crystal & system & theory & separation of the hydrogen and carbon atoms between which the reaction forms a bond [Å] & Mayer bond order (MBO) of the H–C bond created during the reaction \\
\hline
reactant complex of the gas-phase reaction HfCpCl3 + SiF(OH)(OSiH3)2 → Hf(OSiF(OSiH3)2)Cl3 + CpH & singlet; second reactant: a molecular model of a silanol beside a fluoride; surface modeled: silica & ωB97X-D3(BJ) & 3.41 & 0.00 \\